Computed values

4H-SiC, Nb incorporated on the C sublattice (Nb_C), 4H, C(k) site, q = +1, off-center Nb, no phonon-carrier scattering, n_def = 1×10²⁰ cm⁻³ by HSE06 (partly with r2SCAN force constants) + T-matrix and Boltzmann transport (remark: the same calculation in r2SCAN missed its lab check on dopants that give free carriers; from a small supercell, whose images affect the defect strongly) → mean phonon-defect scattering rate from the mass change alone (2 THz) 0.72 ns⁻¹, mean phonon-defect scattering rate from the mass change alone (3 THz) 5.1 ns⁻¹, mean phonon-defect scattering rate from the mass change alone (4 THz) 28 ns⁻¹, mean phonon-defect scattering rate from the mass change alone (6 THz) 350 ns⁻¹, mean phonon-defect scattering rate from the mass change alone (8 THz) 95 ns⁻¹, mean phonon-defect scattering rate from the mass change alone (12 THz) 70 ns⁻¹